First-principles data

1. aqueous cleavage of the Ge-Si bond of Ge(OH)-Si at a corner of a ten-atom cage cut from silicon and capped with H, as on a (111) face, with Si elsewhere (a cluster model of SiGe) by water, in neat water with 3 additional explicit waters, direct route without adduct formation: r2SCAN-D4/SMD//B3LYP-D4 (remark: this method missed its lab check; the change with temperature is unreliable; ωB97M-V's barriers for Ge and SiGe are far above those from measured etch rates) log₁₀(k_TST/s⁻¹) per bond (pure H₂O, 80 °C) -9.5, log₁₀(k_TST/s⁻¹) per bond (pure H₂O, 160 °C) -6.9
2. a free-standing (011) film of 4 cation layers cut from polar orthorhombic (Pca21) ZrO2, polar axis c, with 3 H2O taken up on each face and 1 × (H⁺ taken off on the positive face and H⁺ added on the negative face) per 38 Å² cell: r2SCAN+rVV10 (remark: not checked against measurements; some molecules are loosely bound and turn easily; sensitive to the arrangement of H; the k-mesh can miss a band edge) EA of the positively polarized surface 1.52 eV
3. BN in F-43m, recoiling B atom, bonded to 4 N, 184-atom cell at 0 K, kicked about 3° off [100], 53° from pointing at a bonded neighbour, on a line that passes 0.2 Å from the B atom 3.6 Å ahead, one trajectory after a recoil of 35.7 eV: r2SCAN molecular dynamics number of surviving B vacancies 1, number of surviving N vacancies 0.00, final N_int + N_off-site + N_antisite 1, number of replacement atoms (excluding antisites) 1, final PKA displacement 3.4 Å
4. Zr replacing one Ni atom in the topmost atomic layer of the Ni-terminated (100) surface of δ-Ni₂Si, lattice constants ordered b < a < c: r2SCAN+rVV10 on rescaled rev-vdW-DF2 geometries (remark: the same calculation in rev-vdW-DF2 missed its lab check on pure metals) seg. energy (ref. like site at depth 4.4 Å, negative favors this site) -1.11 eV
5. aluminium nitride (AlN), complex formed by gallium on the aluminum site and an interstitial hydrogen atom (Ga_Al–Hᵢ), charge 0, spin 1/2, about Cs symmetry, nucleus: Al with 4 N at 1.90 to 1.92 Å and 1 H at 1.97 Å, 1.97 Å from the atom with the most spin, mean of 2 alike: r2SCAN on HSE06 geometries (remark: this charge is never the stable one; the isotropic part lacks core polarization) a_iso(²⁷Al) -10.4 MHz, axial part b of the aluminum-27 hyperfine interaction (A∥ = A_iso + 2b) 1.14 MHz
6. α-cristobalite SiO2(101) with 4.9 single silanols per nm², band of the O-H stretch of weakly hydrogen-bonded OH bonded to Si (the higher in wavenumber of 2 such; 2 modes per cell) at the reacting site before the step O-H* + Si(nPr)Cl3 → O-Si(nPr)Cl2* + HCl, 1.6 nm² cell: r2SCAN+rVV10 (remark: such values missed their lab check in r2SCAN+rVV10; rough for a hydrogen-bonded group) ν_anh (Morse estimate) 3582 1/cm
7. SiHCl₂ adsorbed on a Ni/Si-terminated NiSi(111) slab already carrying 1.9 dmap per nm², 1.54 nm² cell, dmap: 1-dimethylamino-2-propoxide: rev-vdW-DF2 (remark: this method missed its lab check on clean surfaces; the layer has a lower arrangement that the search missed) reaction energy to form it from the gases HCl, SiH₄ and H₂ -2.79 eV
8. the aqueous cleavage of the Zr-O bond of Zr(OH)3-OZr(OH)3 (a cluster model of ZrO2) by F⁻, 2 further explicit waters, etchant at 1 mol/L, a path on which the metal first binds the new group: ωB97M-V/SMD//B3LYP-D4 (remark: this method missed its lab check; the metal has fewer neighbors than in many solids, so may react far more easily than its film; the metal may hold too few waters; ωB97M-V's barriers on metals are below measured ones; forms with a further bridge, which can be much lower, were left out) ΔG‡(25 °C, largest rise from reactants or any earlier minimum) 53.6 kJ/mol, per-bond log10 TST rate (rate in s⁻¹) for 1 M etchant at T = 25 °C 3.4
9. parallel bilayer of GaSe-type AlSe on ZrS2 sliding from AbC AbbA to AbC BccB stacking, stacking sequence read from the bottom up, capital letters denote anions, lattice-matched by strain: rev-vdW-DF2 (remark: not checked against measurements) lattice constant 3.707 Å, change in the electrostatic potential offset (upper vacuum plateau minus lower) -33.3 mV, switchable 2D polarization (half the absolute change in out-of-plane dipole moment per unit area) 0.148 pC/m
10. amorphous 1:1:4 indium-gallium-zinc oxide, O atom (bonded to 2 In and 1 Zn; 3.41 Å from the defect) at an O vacancy holding one H (charge -1; as H on metal; the missing O was bonded to 1 Ga and 2 Zn; nearest metals Zn at 1.4 Å, Ga at 1.8 Å, Zn at 2.0 Å, Zn at 3.4 Å and In at 3.6 Å): HSE06 on r2SCAN geometries (remark: such values missed their lab check; a learned potential made the glass; it may ionize in a larger cell; metals trap two of the electrons, and in HSE06 such forms are almost never as stable as charge +1) ¹⁷O quadrupolar coupling constant C_Q 6.30 MHz
11. Ti(NMe2)4 adsorbed on Ge(100)-(2×1), with one OH and one H on each dimer, and every OH on the same side of the row, coverage 0.78 per nm², reacted: split into TiC6H19N3O (with OH from the surface, unbound) and C2H6N (on Ge), 1 Ti-N bond opened: r2SCAN+rVV10 (remark: not checked against measurements; other products may be lower) reactive adsorption energy from the gas (negative if exothermic) -1.49 eV
12. surface step Al(CH₃)₃* → Al(CH₃)₂* + CH₃* on NiAl(110), aluminum/nickel-terminated, precovered by 1.2 iPr-dad per nm², 1.64 nm² cell, iPr-dad: 1,4-diisopropyl-1,4-diazabutadiene: r2SCAN+rVV10//rev-vdW-DF2 (remark: the same calculation in rev-vdW-DF2 missed its lab check on clean surfaces' barriers) reaction barrier measured from the adsorbed reactant 0.08 eV, activation energy of the reverse reaction from the separately adsorbed products 0.40 eV, transition-state energy relative to the gas-phase reactant -1.07 eV